First-principles data

In3PSb2 (P-3m1, No. 164) by PBEsol (remark: doubtful) -> density of electronic states g(E) within roughly 0.2 eV on either side of the Fermi level 0.451 states/eV per atom
intermetallic MgHf4Zn (101) (P4/mmm, No. 123), 12.2 Å film by PBEsol -> density of electronic states g(E) within roughly 0.2 eV on either side of the Fermi level 0.886 states/eV per atom
intermetallic Ca2Rh (Fm-3m, No. 225) by PBEsol -> density of electronic states g(E) within roughly 0.2 eV on either side of the Fermi level 0.803 states/eV per atom, average Fermi velocity 3.814 10⁵ m/s
Co2CuSn4 (R-3m), (10-11) surface, 10.5 Å film by r2SCAN+rVV10 -> density of electronic states g(E) within roughly 0.2 eV on either side of the Fermi level 0.786 states/eV per atom
intermetallic YAu2Ga2 (I4/mmm, No. 139) by rMS-RPBEl -> density of electronic states g(E) within roughly 0.2 eV on either side of the Fermi level 0.449 states/eV per atom
intermetallic CoSn (10-10) (P6_3/mmc, No. 194), 10.0 Å film by PBEsol -> density of electronic states g(E) within roughly 0.2 eV on either side of the Fermi level 1.121 states/eV per atom
zirconium manganese germanide (ZrMnGe), (001) surface slab, about 14 Å thick (on the ordered crystal's own axes), with Hf for the outermost Zr by HSE06 -> density of electronic states g(E) within roughly 0.2 eV on either side of the Fermi level 0.371 states/eV per atom, spin polarization near EF -28.65 %, largest local magnetic moment (spin contribution) 3.267 Bohr magnetons
Ru2CoNi3 (P3m1), (11-20) surface, 5.2 Å film by HSE06 -> density of electronic states g(E) within roughly 0.2 eV on either side of the Fermi level 0.333 states/eV per atom, spin polarization near EF 18.52 %, largest local magnetic moment (spin contribution) 2.163 Bohr magnetons
intermetallic La2CuSn6 (Amm2, No. 38) by r²SCAN (remark: doubtful) -> density of electronic states g(E) within roughly 0.2 eV on either side of the Fermi level 0.212 states/eV per atom
intermetallic NiAl2 (100) (C2/m, No. 12), 12.8 Å film by r²SCAN (remark: doubtful) -> density of electronic states g(E) within roughly 0.2 eV on either side of the Fermi level 0.504 states/eV per atom
intermetallic Ti4NbRu5 (110) (P4/mmm, No. 123), 4.3 Å film by r2SCAN+SOC -> density of electronic states g(E) within roughly 0.2 eV on either side of the Fermi level 0.654 states/eV per atom
intermetallic Ag8Sn (I4/mmm, No. 139) by OFR2 (remark: doubtful) -> density of electronic states g(E) within roughly 0.2 eV on either side of the Fermi level 0.234 states/eV per atom
intermetallic Zr2AuAg (P4mm, No. 99) by optB88-vdW -> density of electronic states g(E) within roughly 0.2 eV on either side of the Fermi level 0.546 states/eV per atom, average Fermi velocity 4.917 10⁵ m/s
MoAl, (100) film, about 8 Å thick by HSE06 -> density of electronic states g(E) within roughly 0.2 eV on either side of the Fermi level 0.730 states/eV per atom
intermetallic YCu2Zn (100) (Pnma, No. 62), 6.8 Å film by HSE12+SOC -> density of electronic states g(E) within roughly 0.2 eV on either side of the Fermi level 0.367 states/eV per atom
PtAuCuIn (I-4m2), (100) surface, 8.0 Å film by r²SCAN -> density of electronic states g(E) within roughly 0.2 eV on either side of the Fermi level 0.346 states/eV per atom
intermetallic PtAg3, (010) surface slab, about 8 Å thick ({110} on the underlying cubic axes), with Cd for the outermost Ag by r²SCAN -> density of electronic states g(E) within roughly 0.2 eV on either side of the Fermi level 0.413 states/eV per atom
WRu12 (Im-3), (001) surface, 3.6 Å film by PBEsol -> density of electronic states g(E) within roughly 0.2 eV on either side of the Fermi level 1.355 states/eV per atom
intermetallic Ca2YZn3, (110) surface slab, about 8 Å thick, with Ba for the outermost Ca by HSE06 (remark: doubtful) -> density of electronic states g(E) within roughly 0.2 eV on either side of the Fermi level 0.586 states/eV per atom
intermetallic Ag3ZnAl6 (10-10) (P-3m1, No. 164), 7.6 Å film by HSE06 -> density of electronic states g(E) within roughly 0.2 eV on either side of the Fermi level 0.229 states/eV per atom
intermetallic ScPdGa (001) (Pnma, No. 62), 7.5 Å film by PBEsol -> density of electronic states g(E) within roughly 0.2 eV on either side of the Fermi level 0.768 states/eV per atom
intermetallic MnFe3Co (Imm2, No. 44) by PBEsol (remark: doubtful) -> density of electronic states g(E) within roughly 0.2 eV on either side of the Fermi level 1.262 states/eV per atom, spin polarization near EF -18.73 %, largest local magnetic moment (spin contribution) 1.435 Bohr magnetons
intermetallic Hf2Zn2Ga (110) (Cmmm, No. 65), 12.0 Å film by HSE06 -> density of electronic states g(E) within roughly 0.2 eV on either side of the Fermi level 0.630 states/eV per atom
palladium silicide (Pd2Si) (Fm-3m, No. 225), (111) surface, 13.1 Å film by HISS -> density of electronic states g(E) within roughly 0.2 eV on either side of the Fermi level 0.372 states/eV per atom